Computed values

HSE06 hybrid DFT run on tetragonal AgIn6Bi (P4/mmm) (remark: without LO-TO splitting) finished: highest-frequency Γ mode without LO–TO splitting = 105 cm⁻¹
Stillinger-Weber (force field) run on Cd2Hg3Te5 (R3m) (remark: without LO-TO splitting) finished: highest-frequency Γ mode without LO–TO splitting = 198 cm⁻¹
DFT (PBEsol) run on trigonal ZrTe2 (P-3m1) (remark: without LO-TO splitting) finished: highest-frequency Γ mode without LO–TO splitting = 221 cm⁻¹
MACE-MPA-0 (machine-learned potential) run on orthorhombic MnGaB (Cmmm) (remark: without LO-TO splitting) finished: highest-frequency Γ mode without LO–TO splitting = 767 cm⁻¹
SevenNet-0 (machine-learned potential) run on tetragonal Pb2CdS3 (I4/mmm) (remark: without LO-TO splitting) finished: highest-frequency Γ mode without LO–TO splitting = 241 cm⁻¹
DFT (PBEsol) run on nickeline (NiAs) (P63/mmc), +3% biaxial strain in the (10-10) plane, other dimensions held (remark: without LO-TO splitting) finished: highest-frequency Γ mode without LO–TO splitting = 251 cm⁻¹
PET-OMat-S (machine-learned potential) run on trigonal Pb6SSe4Te (P3m1) (remark: without LO-TO splitting) finished: highest-frequency Γ mode without LO–TO splitting = 190 cm⁻¹
vdW-DF-C09 run on cubic TaIrCuIn (F-43m) (remark: without LO-TO splitting) finished: highest-frequency Γ mode without LO–TO splitting = 192 cm⁻¹